Computed values

formula; space group; system; theory; remark; result
orthorhombic Sc2PSe; No. 59; at the lattice parameters of Sc2AsSe; optB86b-vdW; -; calculated bandgap 0.00 eV
monoclinic CsKLaBiSe4; No. 10; -; PBEsol+D3(BJ); doubtful: it includes the strain energy of another functional's geometry; formation energy -1.37 eV atom⁻¹
rhombohedral Ta7Mo; No. 166; -; SevenNet-l3i5 (machine-learned potential); -; formation energy -0.04 eV atom⁻¹
trigonal Fe3Pt2; No. 164; -; MACE-MPA-0 (machine-learned potential); without LO-TO splitting; highest-frequency Γ mode without LO–TO splitting 234 cm⁻¹
trigonal BAl3P3As; No. 156; -; r2SCAN+D3(BJ); -; mean atomic volume 18.8 A^3/atom
tetragonal CsK2AsO4; No. 121; -0.5% uniaxial deformation along [110]; HSE06; -; avg. transverse strain ε_T 0.253 %
orthorhombic PtSi4; No. 68; at 5 gigapascals; PBEsol; -; mean atomic volume 14.6 A^3/atom
orthorhombic Au4InSb3; No. 65; under biaxial strain of +0.75% in the (010) plane; MACE-MPA-0 (machine-learned potential); -; mean atomic volume 24.1 A^3/atom
orthorhombic Ta3NbRu3Co; No. 38; shear strain of +1.5% between the [100] and [001] directions; PET-OMat-S (machine-learned potential); -; "strain energy 0.586 meV per atom; τ 0.776 GPa"
Hg5ZnSTe5; P3m1; -; PET-OMAD-S (machine-learned potential); -; formation energy -0.16 eV atom⁻¹
tetragonal CaGe2S3; No. 139; -; r2SCAN; -; electron effective mass m* 0.16 mₑ
orthorhombic zirconium triselenide (ZrSe3); No. 63; -; r2SCAN+D3(BJ); -; "mass per unit volume 5.597 g/cc; average nearest-neighbor distance ⟨d_NN⟩ 2.541 Å; unit-cell parameter a 5.424 Å; b lattice parameter 19.09 Å; c-axis length 3.760 Å; average distance from the Zr site to its 8 nearest neighbors 2.777 Å"
LiCu2TaSeS3; Imm2; -; r2SCAN; -; mean atomic volume 23.3 A^3/atom
SrLi2Ag; Cmcm; -; HSE06; -; mean atomic volume 26.8 A^3/atom
tetragonal Hf5Te4; No. 87; shear strain of +3% between the [001] and [100] directions; LDA; -; near-Fermi-level density of states (DOS, window half-width ≈ 0.2 eV) 0.559 states/eV per atom
orthorhombic TiV2CrN4; No. 74; Imma ordered phase, 62% dissimilar pairs; r2SCAN; doubtful: the run may have ended in a false, metastable or unconverged electronic or spin state; "near-Fermi-level density of states (DOS, window half-width ≈ 0.4 eV) 0.586 states/eV per atom; spin polarization near the Fermi level 37.14 %; highest spin magnetic moment among all atomic sites 2.640 μ_B"
trigonal Nb6C5P; No. 162; -; MS2; -; near-Fermi-level density of states (DOS, window half-width ≈ 0.4 eV) 0.465 states/eV per atom
L12 TiPd3; -; under biaxial strain of -2.4% in the (111) plane; HSE06; -; calculated bandgap 0.00 eV
tetragonal La8O8Te3S; No. 123; -; SG4; -; electron effective mass m* 0.56 mₑ
monoclinic VSnPtTe6; No. 8; -; r2SCAN; -; formation energy -0.33 eV atom⁻¹
monoclinic Zr8Co6PdPt; No. 10; -; PBEsol; doubtful; "near-Fermi-level density of states (DOS, window half-width ≈ 0.4 eV) 1.037 states/eV per atom; spin polarization near the Fermi level -0.98 %; G_H 31.41 GPa; E_Hill 88.02 GPa; highest spin magnetic moment among all atomic sites 0.644 μ_B; Poisson's ratio (Hill) 0.401"
tetragonal LaMnNP; No. 129; under biaxial strain of +3% in the (001) plane; PBEsol+DMFT; -; "maximum dynamically screened moment of a d shell in the paramagnetic state 0.635 μ_B; largest equal-time local magnetic moment of any d shell 1.974 μ_B; quasiparticle mass enhancement 1.760"
triclinic ZrTa3Pt2Ge4; No. 1; P1 ordered phase, 44% dissimilar pairs; r2SCAN+D3(BJ)-ATM; doubtful: it includes the strain energy of another functional's geometry; ΔE relative to the Cm configuration -2.986 meV per atom
trigonal GaAl3AsSb3; No. 156; -; r2SCAN-L; doubtful: the k-mesh, or the interpolation on it, may be too coarse; near-Fermi-level density of states (DOS, window half-width ≈ 0.2 eV) 0.027 states/eV per atom